Task: estimate the DFT-LDA result for CuZnAlAs<sub>2</sub> (Pmmm, no. 47) (remark: doubtful).
Answer: DOS at E<sub>F</sub> 0.460 states/eV per atom

Q: What does DFT (PBE) give for BaMnPbBi (Imm2, no. 44)?
A: The DOS at E<sub>F</sub> is 0.681 states/eV per atom, the maximum local spin moment is 3.886 μ_B and the degree of spin polarisation around E<sub>F</sub> is -0.90 %.

Q: What does DFT (PBEsol) give for TaMoW2CN3 (P3m1)?
A: The DOS at E<sub>F</sub> is 0.311 states/eV per atom.

Task: estimate the DFT (PBE) result for Pd<sub>3</sub>Zn<sub>3</sub>Al<sub>2</sub> (Pmm2, no. 25) (at 12 GPa).
Answer: DOS at E<sub>F</sub> 0.276 states/eV per atom